Simulation summary

According to DFT-PBEsol, Sb substituting for Ge in Mn2Co3Ge (P-3m1) (1 in 6) has a lattice constant a of 4.010 Å, a lattice constant c of 9.850 Å, a mean distance from the doped site to its 8 nearest neighbours of 2.517 Å and a change in volume per atom of 1.720 %.
At the DFT (r2SCAN) level, the point defect Ge_Al in chalcopyrite copper aluminum disulfide (I-42d) (1/8 substitution) shows a lattice constant a of 5.314 Å, a lattice constant c of 10.54 Å, a mean distance from the doped site to its 4 nearest neighbours of 2.415 Å and a change in volume per atom of 1.310 %.
At the DFT (r2SCAN) level, the point defect Fe_Ni (site 2 of 3) in Pd3Ni3GeSi5 (P4mm) (1/12 substitution) shows a lattice constant a of 3.263 Å, a lattice constant c of 14.70 Å, a mean distance from the doped site to its 10 nearest neighbours of 2.512 Å and a change in volume per atom of -0.257 %.
According to DFT (r2SCAN), the point defect N_C (site 3 of 3) in Si3C (R3) (1/12 substitution) has a lattice constant a of 5.945 Å, a lattice constant c of 17.48 Å, a mean distance from the doped site to its nearest neighbour of 1.745 Å and a change in volume per atom of 1.146 %.
According to DFT (r2SCAN), the barium calcium manganese telluride BaCaMnTe3 (Cmcm) (remark: not the ground state) has a lattice constant a of 4.594 Å, a lattice constant b of 15.19 Å and a lattice constant c of 11.81 Å.
At the DFT (r2SCAN) level, S substituting for N (site 3 of 3) in Ti2HfCN2 (P-3m1) (1 in 16) shows a lattice constant a of 3.121 Å, a lattice constant c of 15.22 Å, a mean distance from the doped site to its 6 nearest neighbours of 2.419 Å and a change in volume per atom of 2.144 %.
According to DFT (r2SCAN), the point defect Cu_Mg in magnesium plumbide (Mg2Pb) (Fm-3m) (1/16 substitution) has a lattice constant a of 6.785 Å, a mean distance from the doped site to its 4 nearest neighbours of 2.880 Å and a change in volume per atom of -1.530 %.
At the DFT (r2SCAN) level, the point defect Pd_Zr in zirconium oxide Zr3O (P6322) (1/18 substitution) shows a lattice constant a of 5.658 Å, a lattice constant c of 5.171 Å, a mean distance from the doped site to its 2 nearest neighbours of 2.766 Å and a change in volume per atom of -0.499 %.
At the DFT (r2SCAN) level, Si substituting for C in tetragonal YC2 (I4/mmm) (1 in 16) shows a lattice constant a of 3.680 Å, a lattice constant c of 6.327 Å, a mean distance from the doped site to its nearest neighbour of 1.727 Å and a change in volume per atom of 2.537 %.
According to DFT (r2SCAN), the point defect As_S in cesium lithium iron sulfide CsLiFeS2 (Cmme) (1/12 substitution) has a lattice constant a of 5.632 Å, a lattice constant b of 14.23 Å, a lattice constant c of 5.881 Å, a mean distance from the doped site to its 4 nearest neighbours of 2.496 Å and a change in volume per atom of 0.872 %.
According to DFT (r2SCAN), the point defect Ge_Al (9-fold site) in intermetallic Ti6Rh7Al16 (Fm-3m) (1/16 substitution) has a lattice constant a of 12.04 Å, a mean distance from the doped site to its 9 nearest neighbours of 2.634 Å and a change in volume per atom of -0.006 %.
At the r²SCAN+D3(BJ) level, the point defect P_Sb (next to 4 Se and 2 Te) in Bi4Sb2Se4Te5 (P1) (1/4 substitution) shows a lattice constant a of 4.241 Å, a lattice constant b of 10.57 Å, a lattice constant c of 11.13 Å, a mean distance from the doped site to its 6 nearest neighbours of 2.857 Å and a change in volume per atom of -0.813 %.
According to DFT (r2SCAN), Mg2Zn6S7Se (Pm) has a lattice constant a of 6.733 Å, a lattice constant b of 3.874 Å and a lattice constant c of 12.71 Å.
According to DFT (r2SCAN), intermetallic TiTa3Co8 (P-4m2) has a lattice constant a of 4.763 Å and a lattice constant c of 6.726 Å.
At the DFT (r2SCAN) level, Sb substituting for Ti in Ti3Al (P63/mmc) (1 in 18) shows a lattice constant a of 5.801 Å, a lattice constant c of 4.641 Å, a mean distance from the doped site to its 12 nearest neighbours of 2.913 Å and a change in volume per atom of 1.088 %.
According to DFT (r2SCAN), InGa5P4As2 (Pm) has a lattice constant a of 6.865 Å, a lattice constant b of 3.950 Å and a lattice constant c of 9.694 Å.